When a surface Co atom (bonded to 9 Co, and to Si and Cl of the adsorbate; 0.2 Å above the adsorbate-free surface's top heavy atom) beside reacted SiCl4 (split into Cl2Si (on Co) and 2 × Cl (on Co)) on clean (0001) surface of cobalt (coverage 1.19 × 10¹⁴ cm⁻²) is calculated with RPBE ΔSCF on r2SCAN+rVV10 geometries (remark: its lab check passed, but had no case like this; other products may be lower; about the mean of a spin-split line), the Co 2p3/2 chemical shift referenced to the substrate's own Co 2p3/2 line is -0.17 eV. When a surface Co atom (bonded to 7 Si, and to Al of the adsorbate; 0.6 Å below the adsorbate-free surface's top heavy atom) beside intact adsorbed AlCl3 on CoSi2(111) (bare, Si-Co-Si termination) (coverage 0.91 × 10¹⁴ cm⁻²) is calculated with PBEsol ΔSCF on r2SCAN+rVV10 geometries (remark: its lab check passed, but had no case like this), the Co 2p3/2 chemical shift referenced to the substrate's own Co 2p3/2 line is 0.16 eV.